DFT results

Ba2 Mo1 O6 Y1 (space group Fm-3m), substitutional Co impurity at the Y site, sublattice concentration 1/4 by HSE06 (remark: doubtful: the cells may be in different spin or electronic states, so their differences needn't come from the stated change) → energy of substitution 3.89 eV
La1 Sn6 V6 (space group P6/mmm), (10-11) face, t_film = 8.4 Å by r2SCAN → electronic DOS in a window of about ±0.2 eV centered on the Fermi energy 0.678 states/eV per atom
Cd3 Ga2 Ge1 O8 (space group Cm), neutral O monovacancy (site 7 of 8), relative to the pure elements, supercell of 28 atoms by SevenNet-0 (machine-learned potential) → energy of formation 4.10 eV
Cu7Al6 (space group R-3m), (10-11) surface, 4.1 Å film by PBEsol → electronic DOS in a window of about ±0.2 eV centered on the Fermi energy 0.466 states/eV per atom
Hf2 N4 Ti1 Zr1 (space group P4/mmm), substitutional C impurity at the N site (next to 4 Hf and 2 Zr), sublattice concentration 1/16 by HSE06 → electronic DOS in a window of about ±0.4 eV centered on the Fermi energy 0.312 states/eV per atom
Sc2Se (space group P63/mmc), (10-11) surface, 8.9 Å film by r2SCAN → mean NN distance 2.676 Å, vertical distance between the film's topmost and bottommost nuclei 7.481 Å, min. internuclear distance 2.612 Å
Au3 Ge4 La2 Pd1 (space group P4mm), substitutional In impurity at the Au site (5-fold site), sublattice concentration 1/12 by HSE06 → electronic DOS in a window of about ±0.4 eV centered on the Fermi energy 0.305 states/eV per atom
Au1 Ca4 Ga3 (space group Pmm2), neutral Ca monovacancy (next to 2 Au and 5 Ga), 32-atom simulation cell by HISS → electronic DOS in a window of about ±0.4 eV centered on the Fermi energy 0.502 states/eV per atom
A15 Ti3Au, substitutional Ni impurity at the Ti site, sublattice concentration 1/24 by r2SCAN+rVV10 (remark: doubtful: it includes the strain energy of another functional's geometry) → energy of substitution 0.40 eV
Br6 Tl2 Zr1, thin (001)-oriented layer, film thickness ~12 Å, plane indexed on the ordered lattice, Cl replacing the outermost Br atoms by HSE06 → calculated bandgap energy 3.58 eV
Ag7 Al1 (space group P-1), neutral N interstitial, 24-atom simulation cell by r2SCAN+rVV10 → electronic DOS in a window of about ±0.4 eV centered on the Fermi energy 0.253 states/eV per atom
Fe1 Ga2 Mn1 Pt2 Ti2 (space group P-4m2), substitutional Cu impurity at the Mn site, sublattice concentration 1/4 by PBEsol → length of lattice vector a 4.253 Å, unit-cell parameter c 6.009 Å, mean distance between the dopant and its 8 nearest neighbours 2.625 Å, lattice volume change on a per-atom basis 0.708 %